First-principles data

When TaNb2AsO10 in P-4 is calculated with PET-OMat-S+D3(BJ) (machine-learned potential), the isotropic shear modulus μ (Hill approximation) is 45.34 GPa, the Hill-averaged Young's modulus is 103.9 GPa, the elastic stiffness constant C11 is 139.4 GPa, the elastic stiffness constant C12 is -13.37 GPa, the elastic stiffness constant C13 is 23.45 GPa and the elastic stiffness constant C33 is 94.00 GPa.
When SnGe7 in P-43m is calculated with MACE-MPA-0 (machine-learned potential), the isotropic shear modulus μ (Hill approximation) is 32.60 GPa, the Hill-averaged Young's modulus is 83.73 GPa, the elastic stiffness constant C11 is 95.10 GPa, the elastic stiffness constant C12 is 49.43 GPa, the elastic stiffness constant C44 is 41.40 GPa and the ν (Hill average) is 0.284.
We ran MACE-MPA-0+D3(BJ) (machine-learned potential) on YAlO3 in R32, no. 155 and found that its isotropic shear modulus μ (Hill approximation) is 78.51 GPa, its Hill-averaged Young's modulus is 205.8 GPa, its elastic stiffness constant C11 is 317.8 GPa, its elastic stiffness constant C12 is 145.2 GPa, its elastic stiffness constant C13 is 122.2 GPa and its elastic stiffness constant C33 is 238.1 GPa.
When ordered InTe0.5Se0.5 in R3m, no. 160 is calculated with DFT (LDA) (remark: doubtful), the isotropic shear modulus μ (Hill approximation) is 16.65 GPa, the Hill-averaged Young's modulus is 42.45 GPa, the elastic stiffness constant C11 is 65.30 GPa, the elastic stiffness constant C12 is 22.39 GPa, the elastic stiffness constant C13 is 17.98 GPa and the elastic stiffness constant C33 is 42.63 GPa.
When Sc6ZnInC2 in P4/mmm, no. 123 is calculated with MACE-MPA-0 (machine-learned potential), the isotropic shear modulus μ (Hill approximation) is 71.98 GPa, the Hill-averaged Young's modulus is 172.3 GPa, the elastic stiffness constant C11 is 185.9 GPa, the elastic stiffness constant C12 is 49.55 GPa, the elastic stiffness constant C13 is 48.66 GPa and the elastic stiffness constant C33 is 187.8 GPa.
When TlCl in Pm-3m, no. 221 is calculated with DFT-PBEsol, the isotropic shear modulus μ (Hill approximation) is 11.86 GPa, the Hill-averaged Young's modulus is 31.49 GPa, the elastic stiffness constant C11 is 48.25 GPa, the elastic stiffness constant C12 is 21.50 GPa and the elastic stiffness constant C44 is 10.95 GPa. Experiment gives it a shear modulus of 9 GPa, a Young's modulus of 25 GPa, a C11 of 40.1 GPa (single crystal), a C12 of 15.3 GPa (single crystal) and a C44 of 7.69 GPa (single crystal).
When YGaO3 in C2/m, no. 12 is calculated with SevenNet-l3i5 (machine-learned potential), the isotropic shear modulus μ (Hill approximation) is 51.36 GPa and the Hill-averaged Young's modulus is 135.9 GPa.
We ran SevenNet-0 (machine-learned potential) on Pd in Fm-3m and found that its isotropic shear modulus μ (Hill approximation) is 44.51 GPa, its Hill-averaged Young's modulus is 122.5 GPa, its elastic stiffness constant C11 is 192.3 GPa, its elastic stiffness constant C12 is 150.1 GPa, its elastic stiffness constant C44 is 72.92 GPa and its ν (Hill average) is 0.376. Experiment gives Pd (Fm-3m) a shear modulus of 44.1 GPa (polycrystal, 293 K), a Young's modulus of 117 GPa (99.5% purity), a C11 of 227 GPa (cubic, single crystal, 298 K, adiabatic), a C12 of 176.1 GPa (fcc), a C44 of 71.7 GPa (fcc, 298 K) and a Poisson's ratio of 0.393 (polycrystal, 291 K, pure, cast).